DFT results

According to transition-state theory on optB88-vdW//r2SCAN+rVV10 (no better than guessing on published processes), the initial uptake of MoOCl4 with no inhibitor on bare Mo(110) versus amorphous TiO2 with 4.1 OH per nm² (precursor at 10 Pa) (remark: r2SCAN+rVV10 missed its lab check on sticking probabilities; first steps on ideal surfaces, not a film's selectivity; one patch of a glass that a learned potential made; this approach missed its lab check on selectivity; uptake on Mo(110) may be too high) has a lg of the substrate-to-substrate uptake rate ratio, Mo(110) divided by TiO₂, T = 250 °C of 0.1, a lg of the substrate-to-substrate uptake rate ratio, Mo(110) divided by TiO₂, T = 400 °C of 0.7 and a lg of the substrate-to-substrate uptake rate ratio, Mo(110) divided by TiO₂, T = 550 °C of 1.4.